| Compound | System | Theory | Remark | Result |
|---|---|---|---|---|
| the 180° domain wall on (010) in polar orthorhombic (Pca21) ZrO2 | with the tetragonal pattern kept and the polar layers in register | r2SCAN | not checked against measurements | change in polarization across the wall (with oxygen staying in its cation tetrahedron) 103.1 μC/cm² |
| (31-40)-plane 180° domain wall of wz-CuBr | IDB*-type boundary kinked every 3½ cells, advancing by displacement of its kinks, biaxially strained by -3% in the plane normal to the polar axis | PBEsol | not checked against measurements | change in polarization across the wall 68.8 μC/cm² |